Simulation summary

Task: estimate the r2SCAN meta-GGA result for Mg₆Sn₂Ge (Immm).
Answer: conduction-band effective mass 0.29 m_0

Task: estimate the r2SCAN+rVV10 result for BaGd₂Te₄ (Pnma).
Answer: conduction-band effective mass 0.49 m_0

Task: estimate the r2SCAN+rVV10 result for Fr2S2 (Immm).
Answer: conduction-band effective mass 0.53 m_0

Task: estimate the r2SCAN+rVV10 result for C₂₀H₁₆N₆O₈S₂ (P-1).
Answer: conduction-band effective mass 30.00 m_0

Task: estimate the r2SCAN+rVV10 result for KYHgSe₃ (Cmcm).
Answer: conduction-band effective mass 0.26 m_0

Q: What does r2SCAN+rVV10 give for CdCON₂H₄Cl₂ (P-1)?
A: The conduction-band effective mass is 0.60 m_0.

Q: What does r2SCAN meta-GGA give for Li₄Ho₃YS₈ (R-3m)?
A: The conduction-band effective mass is 0.51 m_0.

Q: What does r2SCAN meta-GGA give for Ra3Cm2MoO9 (P-3m1)?
A: The conduction-band effective mass is 1.40 m_0.

Q: What does r2SCAN+rVV10 give for Tl₂CdUS₄ (P2/m)?
A: The conduction-band effective mass is 1.80 m_0.

Task: estimate the r2SCAN meta-GGA result for MgZrRhAl (F-43m).
Answer: conduction-band effective mass 0.87 m_0

Q: What does r2SCAN+U give for ZnGa2VO6 (C2/c)?
A: The conduction-band effective mass is 4.50 m_0.

Q: What does r2SCAN meta-GGA give for SrGdCuSe₂S (Cmcm)?
A: The conduction-band effective mass is 0.62 m_0.